Computed values

Crystal, Space group, Case, Method, Remark, Result
orthorhombic TaIr, No. 51, "substitutional Sb on the Ta site (SbTa) (site 1 of 2), 1 of 12 replaced", r2SCAN+rVV10+SOC, -, electronic DOS in a window of about ±0.4 eV centered on the Fermi energy 0.708 states/eV per atom
trigonal MoMnGaN, No. 164, -, DFT-LDA, -, electronic DOS in a window of about ±0.4 eV centered on the Fermi energy 0.645 states/eV per atom; spin polarization near EF -29.27 %; highest spin moment of any atom 1.797 Bohr magnetons
rhombohedral Ba2Au6ZnGa, No. 166, "substitutional Al on the Ga site (AlGa), 1 of 4 replaced", HSE06 hybrid DFT, -, electronic DOS in a window of about ±0.4 eV centered on the Fermi energy 0.371 states/eV per atom
monoclinic Cd4SnS3Te2, No. 8, "neutral Cd-site vacancy (VCd) (site 2 of 4), 30-atom supercell", r2SCAN+SOC, -, electronic DOS in a window of about ±0.4 eV centered on the Fermi energy 0.190 states/eV per atom
ZrIr2Ni, P4/mmm, -, HSE06 hybrid DFT, -, electronic DOS in a window of about ±0.4 eV centered on the Fermi energy 0.579 states/eV per atom
monoclinic Sc4CNSe2, No. 10, "substitutional Ta on the Sc site (TaSc) (next to 2 C and 1 N), 1 of 16 replaced", HSE06 hybrid DFT, -, electronic DOS in a window of about ±0.4 eV centered on the Fermi energy 0.186 states/eV per atom
trigonal HfZr3Sn2N2, No. 156, "substitutional Ti on the Zr site (TiZr) (site 1 of 3), 1 of 12 replaced", DFT (PBEsol), doubtful, electronic DOS in a window of about ±0.4 eV centered on the Fermi energy 0.484 states/eV per atom
trigonal Hf3Ta2S5Se5, No. 156, "neutral Hf-site vacancy (VHf) (next to 3 S and 3 Se), 45-atom supercell", r2SCAN+D3(BJ), -, electronic DOS in a window of about ±0.4 eV centered on the Fermi energy 0.347 states/eV per atom
monoclinic Sc3SiTe2, No. 12, -, r2SCAN+SOC, -, electronic DOS in a window of about ±0.4 eV centered on the Fermi energy 0.407 states/eV per atom
tetragonal Sr2RuPt3Ge4, No. 115, -, DFT (PBEsol), -, electronic DOS in a window of about ±0.4 eV centered on the Fermi energy 0.429 states/eV per atom
trigonal La3Te2S, No. 164, "neutral S-site vacancy (VS), 24-atom supercell", HSE06 hybrid DFT, -, electronic DOS in a window of about ±0.4 eV centered on the Fermi energy 0.531 states/eV per atom
tetragonal ScZr2Al, No. 123, "substitutional Hf on the Zr site (HfZr), with 6.25% hafnium", r2SCAN+SOC, -, electronic DOS in a window of about ±0.4 eV centered on the Fermi energy 0.960 states/eV per atom